Simulation summary

Formula & Symmetry & Theory & Remark & Result \\
\hline
AlOF & Pmmn & r2SCAN & - & shear modulus G 54 GPa; elastic modulus (E) 128 GPa \\
trigonal Ho$_{2}$O$_{2}$Se (0001) grown on trigonal CaMg$_{2}$As$_{2}$ (0001) & - & r2SCAN+rVV10 with HSE06 band edges & 4f levels left out & valence band offset of the film with respect to the substrate -1.20 eV; conduction band offset of the film with respect to the substrate -0.0808 eV \\
TaN (11-20) [P-6m2]/C40 NbGe$_{2}$ (0001) interface & - & r2SCAN+rVV10 & - & interface separation energy 3.50 J m-2; shortest interatomic distance across the interface 2.40 Å; CPD 0.309 eV \\
AlP/In0.0625Al0.5625Ga0.375P on Al0.5Ga0.5P(001) & - & HSE06 with spin–orbit coupling & - & conduction band offset of the second layer with respect to the first layer 0.259 eV; valence band offset of the first layer with respect to the second layer -0.296 eV; calculated bandgap of the first layer 2.23 eV; calculated bandgap of the second layer 2.19 eV \\
Mo$_{2}$C/Ga$_{2}$AsP (001) stack & - & r2SCAN & - & interface energy 1.79 J m-2 \\
F-43m ZnTe(110) on C2/c Bi2Ti4O11(201) & - & r2SCAN+rVV10 & - & interface separation energy 0.273 J m-2; shortest interatomic distance across the interface 1.91 Å; interface dipole Δ -0.767 eV \\
orthorhombic Cu$_{2}$GeTe$_{3}$ (010)/cubic MgSe (100) interface & - & r2SCAN+rVV10 & this method failed a lab check: work of separation & interface separation energy 0.264 J m-2 \\
orthorhombic CaAg (010)/cubic Mg$_{2}$Ge (111) stack & - & r2SCAN+rVV10 with HSE06 band edges & this method failed a lab check: a barrier's change between two metals on one substrate & n-type barrier height -0.0641 eV; p-type barrier height 0.485 eV \\
hexagonal NbSi$_{2}$ (10-10)/rhombohedral Ga$_{3}$PO$_{7}$ (11-20) stack & - & r2SCAN+rVV10 with HSE06 band edges & this method failed a lab check: a barrier's change between two metals on one substrate & n-type barrier height 0.884 eV; p-type barrier height 4.58 eV \\
Fm-3m VN(100) on Fddd Sc2Te3(001) & - & r2SCAN+rVV10 with HSE06 band edges & this method failed a lab check: a barrier's change between two metals on one substrate & n-type barrier height 0.254 eV; p-type barrier height 0.0746 eV \\
tetragonal BaSrTi$_{2}$O$_{6}$ (100) [perovskite (110)] grown on cubic Ge (110), fit 2 & - & r2SCAN+rVV10 with HSE06 band edges & - & valence band offset of the film with respect to the substrate -3.44 eV; conduction band offset of the film with respect to the substrate -0.807 eV \\
cubic GaP (110) grown on chalcopyrite CaGeN$_{2}$ (110), fit 2 & - & r2SCAN+rVV10 with HSE06 band edges & - & valence band offset of the film with respect to the substrate 0.869 eV; conduction band offset of the film with respect to the substrate -0.928 eV \\